Computed values

A surface Ga atom (bonded to 5 O; 4.4 Å below the adsorbate-free surface's top heavy atom) beside reacted SiH2I2 (split into SiH2 (on O), I (on Zn) and I (on In)) on amorphous InGaZnO4 surface at a coverage of 6.9 OH per nm² (surface coverage 0.86 nm⁻²) was studied in PBEsol ΔSCF on r²SCAN+rVV10 geometries (remark: its lab check passed, but had no case like this; one small patch, and a learned potential made the glass; the surface is metastable, as it has a lower form; its calibration, in a metal, may not carry over; other products may be lower), where its core-level Ga 2p3/2 binding energy (from the vacuum level of the adsorbate-free surface, calibrated to one measured line) equals 1121.73 eV.
the reaction Si3H8* + Br* → SiH3SiH2SiH2* + HBr* on Si-terminated Mo3Si(110) was studied in harmonic transition-state theory on r²SCAN+rVV10//rev-vdW-DF2 (remark: the same calculation in rev-vdW-DF2 missed its lab check on barriers), where its log10 of the forward rate constant in s⁻¹ (200 °C, per site at unit coverages) equals 1.9, its log10 of the forward rate constant in s⁻¹ (300 °C, per site at unit coverages) equals 3.7 and its log10 of the forward rate constant in s⁻¹ (400 °C, per site at unit coverages) equals 5.0.
Within r²SCAN on r²SCAN+rVV10 geometries, the reaction Si-C + NH3 → Si-NH2 + H-C of one molecule with one Si-C bond in amorphous SiBCN network in which 8% of the atoms are hydrogen (simulation cell Si28B24N54C8H10) (attack at the Si of one SiN2C2 unit, 1.81 Å bond taken as typical, leaving C attached to 2 B and 2 Si at 81°, 104° and 132° to this bond) (remark: the same calculation in r2SCAN+rVV10 missed its lab check on reaction energies; the glass is a bond-switching model; other bonds change too; this glass's gap and easiest reactions may be those of defects; the attacked bond doesn't fully break) is found to have a reaction energy (from the free gas and the empty glass, negative if favourable) of 3.16 eV.
gaseous SF2Br⁺ (singlet, cation of: bromodifluorosulfur) was studied in ωB97X-D3(BJ), where its harmonic wavenumber (mode 1 of 6 in ascending order) equals 254 cm-1, its harmonic wavenumber (mode 2 of 6 in ascending order) equals 287 cm-1, its harmonic wavenumber (mode 3 of 6 in ascending order) equals 426 cm-1, its harmonic wavenumber (mode 4 of 6 in ascending order) equals 527 cm-1, its harmonic wavenumber (mode 5 of 6 in ascending order) equals 936 cm-1 and its harmonic wavenumber (mode 6 of 6 in ascending order) equals 945 cm-1.
Within HSE06-D3(BJ)//r²SCAN+rVV10, the etch step *AlCl + HCl(g) → *AlCl-Cl + H (on 1 N) (HCl splitting its H-Cl bond; once the site has reacted with 1 HCl) on adsorbate-free AlN(10-10) (computational cell spanning 0.93 nm² in the surface plane) (remark: not checked against measurements) is found to have an adsorption energy before reaction (negative if bound) of -0.96 eV.
the Si–N bond-breaking step in wet etching of silicon nitride by aqueous HF in the presence of H3O⁺ (Si(OH)-NH at one corner of a Si4(NH)6 cage cluster, H at the others) (adduct-free direct pathway, 1 M etchant as a preformed complex, 3 added explicit waters) was studied in ωB97M-V/SMD//B3LYP-D4 (remark: this method missed its lab check), where its Gibbs energy of the reactant complex relative to the separated reactants (25 °C) equals -28.2 kJ/mol, its Gibbs energy of the transition state relative to the separated reactants (Si-F forms and Si-N breaks, 25 °C) equals -16.7 kJ/mol and its Gibbs energy of the product complex relative to the separated reactants (25 °C) equals -153.5 kJ/mol.
C on Si's site next to interstitial H in β-Si3N4 (P63/m) (charge 0, spin 1/2, about Cs symmetry, nucleus: Si with 4 N at 1.73 Å, 4.87 Å from the atom with the most spin, mean of 2 alike) was studied in HSE06 (remark: this charge is never the stable one; the isotropic part lacks core polarization), where its principal ²⁹Si hyperfine value (smallest in size) equals -2.81 MHz, its principal ²⁹Si hyperfine value (middle in size) equals -2.91 MHz and its principal ²⁹Si hyperfine value (largest in size) equals -3.66 MHz.
Within r2SCAN, Zn_i in diamond-cubic Ge (Fd-3m) (μ_tot(q = +1) = 1 μB, μ_tot(q = 0) = 0 μB) is found to have a mass-weighted displacement ΔQ between the charge states (+1/0) of 0.45 amu^½ Å and a largest displacement of an atom between the charge states (+1/0) of 0.01 Å.